Computed values

Formula, Symmetry, System, Method, Result
FeCo3Ni3, P63/m, -, DFT (r2SCAN), bulk modulus 217 GPa
Cu3Ga, P63/mmc, (0001) surface, the study of adsorption in HSE06+D4 (starting from r2SCAN's structures), adsorption energy of S by HSE06+D4 -1.14 eV
KGe3AsP2, Pnma, -, hybrid DFT (HSE06), computed band gap 1.5 eV
InZn2AgS4, I-4, -, DFT (r2SCAN), volume 22 Å³/atom
YScB2O6, R-3, -, DFT (r2SCAN), volume 11 Å³/atom
CsCl-type AlGd, -, -, DFT (r2SCAN), bulk modulus 62 GPa
Sc3MnO6, R-3, -, hybrid DFT (HSE06), computed band gap 1.8 eV
HgLi2SiO4, Pmn21, -, "the study of doping limits (r2SCAN, against HSE06's band edges)", p-type doping limit above the valence-band top 0.64 eV; n-type doping limit below the conduction-band bottom 0.58 eV